With PBE, we obtain for ScGa2AlN4 (space group Pm) (remark: doubtful) a harmonic mean of the directional hole effective masses of 0.603 m₀. With r2SCAN+D3(BJ), we obtain for B4N3As (space group P-6m2) (remark: doubtful: the gap is so narrow that the bands may be inverted) a harmonic mean of the directional hole effective masses of 0.040 m₀. Calculations on InGa6AlN8 (space group Cm) (+3% uniaxial strain along [100], other dimensions held) with PBEsol+D3(BJ) yield a harmonic mean of the directional hole effective masses of 0.471 m₀. With LDA, we obtain for Tl2TeCl6 (space group Fm-3m) (-2% uniaxial deformation along [001]) (remark: doubtful) a harmonic mean of the directional hole effective masses of 2.391 m₀.